First-principles data

When Ca3CdO4 (Pmmm) is calculated with MVS (remark: doubtful), the reciprocal of the direction-averaged inverse hole effective mass is 1.120 m₀.

When SeO3 (selenium(VI) oxide) (P-421c) (at 6 GPa) is calculated with DD-RSH-CAM, the computed band gap is 6.04 eV.

We ran PBEsol on Pb5SnSe6 (P-3m1) and found that its computed E_g (direct) is 0.200 eV.

When CsInMo2O8 (P-3m1) (+2.4% uniaxial strain along [11-20], other dimensions held) is calculated with HSE06, the computed E_g (direct) is 5.790 eV, the elastic strain energy is 2.385 meV/atom and the uniaxial normal stress (compression negative) is 1.825 GPa.